Formula	Case	Method	Remark	Result
amorphous In-Ga-O with In:Ga = 3:1	O atom (of those within 4 Å) whose 1s level changes most at interstitial H (charge -1)	r2SCAN	such values missed their lab check; a learned potential made the glass; some sites may ionize in a larger cell; some sites aren't minima in HSE06; some sites include a lasting rearrangement of the glass; most sites probably have a lower form	size of the quadrupole coupling C_Q of ¹⁷O (mean over the 3 sites where it's bonded to 3 In and 1 Ga) 2.99 MHz; size of the quadrupole coupling C_Q of ¹⁷O (mean over the 8 sites where it's bonded to 4 In) 2.59 MHz; size of the quadrupole coupling C_Q of ¹⁷O (mean over the 3 sites where it's bonded to 1 In and 2 Ga) 5.65 MHz
amorphous InGaZnO4 with a low mass density of 4.75 g cm⁻³	O atom (of those within 4 Å) whose 1s level changes most at an O vacancy holding one H (charge +1)	r2SCAN	such values missed their lab check; a learned potential made the glass; some sites include a lasting rearrangement of the glass	size of the quadrupole coupling C_Q of ¹⁷O (mean over 24 sites) 4.05 MHz; size of the quadrupole coupling C_Q of ¹⁷O (lowest of 24 sites) 1.66 MHz; size of the quadrupole coupling C_Q of ¹⁷O (highest of 24 sites) 5.92 MHz; scatter (1σ) of the size of the quadrupole coupling C_Q of ¹⁷O (over 24 sites) 1.45 MHz
a-InGaZnO (In:Ga:Zn = 3:1:1)	O atom (of those within 4 Å) whose 1s level changes most at an O vacancy (charge +2)	LAK on r²SCAN geometries	such values missed their lab check; a learned potential made the glass; some sites aren't minima in HSE06; some sites include a lasting rearrangement of the glass	size of the quadrupole coupling C_Q of ¹⁷O (mean over the 4 sites where it's bonded to 3 In) 5.16 MHz; size of the quadrupole coupling C_Q of ¹⁷O (mean over the 4 sites where it's bonded to 4 In) 2.52 MHz; size of the quadrupole coupling C_Q of ¹⁷O (mean over the 5 sites where it's bonded to 1 In, 1 Ga and 1 Zn) 3.86 MHz
amorphous In-Ga-O with In:Ga = 1:1	O atom (of those within 4 Å) whose 1s level changes most at an O vacancy holding one H (charge +1)	r2SCAN	such values missed their lab check; a learned potential made the glass; some sites aren't minima in HSE06; some sites include a lasting rearrangement of the glass	size of the quadrupole coupling C_Q of ¹⁷O (mean over 24 sites) 4.03 MHz; size of the quadrupole coupling C_Q of ¹⁷O (lowest of 24 sites) 1.04 MHz; size of the quadrupole coupling C_Q of ¹⁷O (highest of 24 sites) 6.69 MHz; scatter (1σ) of the size of the quadrupole coupling C_Q of ¹⁷O (over 24 sites) 1.66 MHz; size of the quadrupole coupling C_Q of ¹⁷O (mean over the 4 sites where it's bonded to 3 Ga) 5.49 MHz; size of the quadrupole coupling C_Q of ¹⁷O (mean over the 5 sites where it's bonded to 2 In and 1 Ga) 5.78 MHz